{"formula": "gaseous VOBr2", "case": "name: dibromooxovanadium", "xc": "binary-encounter-Bethe (BEB) theory on G0W0 levels//ωB97X-D3(BJ)", "remark": "not checked against measurements", "total electron impact ionisation cross-section at 100 eV [Å²]": 12.4, "total electron impact ionisation cross-section at 200 eV [Å²]": 9.85, "total electron impact ionisation cross-section at 500 eV [Å²]": 5.82, "total electron impact ionisation cross-section at 1000 eV [Å²]": 3.54}
{"formula": "gas-phase abstraction from MoO2F2 by SiCl3 to form MoO2F and SiCl3F", "xc": "ωB97X-D3(BJ)", "ΔS‡ (298 K, 1 bar, doublet path, vs. separated reactants) [J/(mol K)]": -175.0, "ZPE(TS) − ΣZPE(isolated reactants) for the doublet path [kJ/mol]": 1.9}
{"formula": "amorphous indium gallium zinc oxide with an atomic ratio of In:Ga:Zn = 2:1:3", "case": "In atom (neighbours O at 2.08, 2.19, 2.20, 2.28, 2.29 and 2.48 Å; nearest metal Zn at 3.05 Å), defect-free quenched configuration #6", "xc": "LAK ΔSCF on r2SCAN geometries", "remark": "not checked against measurements; a learned potential made the glass", "indium 3d core-level binding energy minus its mean value in the film without defects [eV]": 0.28}
{"formula": "tetragonal GeO2", "case": "vanadium replacing germanium, charge 0, spin 1/2, about D2h symmetry", "xc": "DFT-HSE06", "sum of Ge atomic spin populations [electrons]": 0.03, "sum of O atomic spin populations [electrons]": -0.01, "sum of V atomic spin populations [electrons]": 0.98}
{"formula": "hydroxylated MgO(111), with 13.1 bridging OH per nm²", "case": "F atom (bonded to 3 Mg of the surface) of reacted WF6 (split into F5OW (with O from the slab, with no bond to the surface) and F (on Mg)), coverage 1.09 per nm²", "xc": "r2SCAN+rVV10", "remark": "other products may be lower", "shortest F–Mg bond length to the surface [Å]": 1.96, "longest adsorbate–surface F–Mg bond [Å]": 1.99, "height along the surface normal, measured from the adsorbate-free slab's topmost heavy atom [Å]": -0.1}
{"formula": "gas-phase reaction between Sn(N(CH3)2)4 and Si2H6 that forms SnH(N(CH3)2)3 and CH3N(CH3)SiH2SiH3", "xc": "ωB97M-V//ωB97X-D3(BJ)", "remark": "not checked against measurements", "enthalpy barrier at 298 K with respect to the free reactants on the singlet potential energy surface [kJ/mol]": 28.6}
{"formula": "rutile TiO2", "sg": "P42/mnm, tetragonal", "case": "platinum replacing titanium, charge -1, spin 1/2, about D2h symmetry, nucleus: O with 2 Ti at 1.87 to 1.88 Å and 1 Pt at 2.08 Å, 2.08 Å from the atom with the most spin, mean of 2 alike", "xc": "DFT-HSE06", "principal component of A(¹⁷O) with the smallest absolute value [MHz]": -89.3, "intermediate-magnitude principal value of the ¹⁷O hyperfine tensor [MHz]": -90.0, "principal component of A(¹⁷O) with the largest absolute value [MHz]": -96.3, "core-polarization contribution to the ¹⁷O isotropic hyperfine coupling constant [MHz]": -0.39}
{"formula": "Ti3SiC2", "sg": "P63/mmc", "case": "In migration by the vacancy mechanism, on Si's site, paired with a vacancy of Si", "xc": "PBEsol on r2SCAN geometries", "remark": "the same calculation in r2SCAN missed its lab check; diffusion in real samples may be far faster", "equilibrium-vacancy diffusion activation energy with μ_Si set to bulk Si [eV]": 3.42}
{"formula": "low-density a-InGaZnO4 (5.24 g/cm³) with interstitial H", "case": "averaged across samples", "xc": "HSE06 + transition-state theory with r2SCAN prefactors", "remark": "a learned potential made the glass; the activation energy is too high, to judge by measurements", "log10 of the effective defect diffusivity in cm²/s at 100 °C, Fermi level at the conduction band minimum, including trapping at charge -1": -17.5, "log10 of the effective defect diffusivity in cm²/s at 200 °C, Fermi level at the conduction band minimum, including trapping at charge -1": -14.3, "log10 of the effective defect diffusivity in cm²/s at 300 °C, Fermi level at the conduction band minimum, including trapping at charge -1": -12.1, "log10 of the effective defect diffusivity in cm²/s at 400 °C, Fermi level at the conduction band minimum, including trapping at charge -1": -10.7}
{"formula": "hydroxylated monoclinic HfO2(-111), with 2.3 terminal OH, 2.3 bridging OH and 2.3 H2O per nm²", "case": "C atom (in C4F5; bonded to 2 C and F; C-C 1.35 to 1.43 Å, C-F 1.37 Å) of reacted hexafluorobutadiene (split into F (on Hf) and C4F5 (on O)), coverage 0.76 per nm²", "xc": "r2SCAN+rVV10", "remark": "other products may be lower", "height along the surface normal, measured from the adsorbate-free slab's topmost heavy atom [Å]": 1.8}
{"formula": "missing O atom near the interface of an Al2O3 film on Si(001)", "case": "lower Si(001)/a-Al2O3 interface (interface 2), 5.3 Å into the a-Al2O3, site bonded to 3 Al", "xc": "DFT-r2SCAN", "remark": "one site in one model; a metastable level in HSE06; the same calculation in HSE06 missed its lab check", "thermodynamic transition level ε(+1/0) relative to the Si valence band maximum [eV]": 0.10}
{"formula": "amorphous In-Ga-Zn oxide (In:Ga:Zn = 3:1:1)", "case": "Ga atom (bonded to 4 O; 3.13 Å from the defect) at interstitial H (charge -1; as a hydroxyl; nearest metals Ga at 2.4 Å, Zn at 2.5 Å, In at 2.6 Å, In at 2.8 Å and In at 2.9 Å)", "xc": "DFT-r2SCAN", "remark": "not checked against measurements; a learned potential made the glass; it may ionize in a larger cell; metals trap two of the electrons, and in HSE06 such forms are almost never as stable as charge +1; includes a lasting rearrangement of the glass; without the cell's charged background, about 0.2 eV higher per unit of positive charge; with the core hole its sign may differ", "Ga 1s binding energy shift without final-state effects, relative to the Ga average in the defect-free film [eV]": -0.08, "initial-state chemical shift of the Ga 1s XPS binding energy from the same atom's defect-free value [eV]": 0.04}